NbSi2 (space group P6222, No. 180), neutral v_Nb, μ_Nb taken from the elemental phase / RPBE on rescaled r²SCAN geometries (remark: not checked against measurements) / E_f: 3.60 eV
pristine (010) surface of β-Ga2O3, ordered monolayer of the carboxylic acid C19H38O2 (R-COOH → RCOO* + H*, R = octadecyl, H* on a surface anion), areal density 1.46 nm⁻², 1-molecule supercell / rev-vdW-DF2 (remark: this kind of calculation missed its lab check; such tilts were far too large) / tail tilt angle θ from the surface normal: 76 °
ZB GaAs, N_As–Si_As pair, charge -1, Cs symmetry, local vibrational mode: the 6th highest of 6, mainly a stretch of Ga-Si / r2SCAN meta-GGA / harmonic vibrational frequency: 370 cm⁻¹ / ω_harm (defect ²⁸Si → ³⁰Si): 360 cm⁻¹
HfO2(001) (monoclinic, clean surface), C atom (bonded to 2 H and 2 C; one of 2 alike) of intact adsorbed Ru(EtCp)2, 0.95 nm⁻² coverage / HSE06 ΔSCF on r²SCAN+rVV10 geometries (remark: not checked against measurements; the surface is metastable, as it has a lower form; partly dissociated, with a bond stretched by over 18%; a bond of the surface opens) / core-level C 1s binding-energy shift (relative to C bonded to 2 H and 2 C in gaseous Ru(EtCp)2): -0.05 eV